First-principles data

- bilayer of PtSSe (S-Pt-Se from the bottom) on GaS in AbbA AbC stacking, site letters run upward, cations lowercase and anions uppercase, layers constrained to equal in-plane lattice constants: DFT (LDA) (remark: not checked against measurements) stacking energy ΔE referenced to AbbA BcA 82.56 meV per unit cell, perpendicular distance between facing atomic planes of neighbouring layers 3.666 angstrom, potential step ΔV (upper minus lower vacuum) 608.8 mV
- monolayer SnSSe on monolayer GaSe, Se-Sn-S from the bottom, in AbbA CaB stacking, site letters run upward, cations lowercase and anions uppercase, layers constrained to equal in-plane lattice constants: r²SCAN+rVV10 (remark: not checked against measurements) stacking energy ΔE referenced to AbbA BcA 3.83 meV per unit cell, perpendicular distance between facing atomic planes of neighbouring layers 3.263 angstrom, potential step ΔV (upper minus lower vacuum) -311.1 mV, ω_shear (rigid layers) 13.6 1/cm, rigid-layer breathing mode frequency 25.7 1/cm, transferred electron density Δn (bottom layer → top layer) 0.43 ×10¹² cm⁻²